DFT results

B4CrMo (space group R-3m), P substituting for B (P(B)) (site 4 of 4), 12.5% P by LDA => density of states N(E) averaged over approximately EF ± 0.4 eV 0.473 states/eV per atom
ordered KI0.75Cl0.25 (space group Pm-3m), neutral Cl vacancy (V(Cl)), 32-atom cell by HSE06 => computed maximum gap around the Fermi energy 4.247 eV, computed occupied-unoccupied gap 0.103 eV, total magnetization of the cell 1 Bohr magnetons, maximum local spin moment 0.004 Bohr magnetons